First-principles data

Compound, Symmetry, experiment, Method, Compression modulus [GPa]
RbKSr6, P-6m2, -, PET-OMat-S (machine-learned potential), 8
CsCl-type MgAu, -, -, r2SCAN, 93
orthorhombic Ag₂Cu₃NiSn₂, Amm2, -, PET-OMat-S (machine-learned potential), 97
NiRu3Al4, Im-3m, -, PET-OMat-S (machine-learned potential), 188
hexagonal ordered Ta₀.₅Nb₀.₅C, P6̄m2, -, PBE, 282
rhombohedral InGa₃SbP₃, R3m, -, PET-OMat-S (machine-learned potential), 59
tetragonal TiAgAl₂, P4/mmm, -, PBEsol, 118
Te, Pm-3m, "Te (P3121): bulk modulus = 23 GPa (298 K, isothermal)", PBE+D3(BJ), 58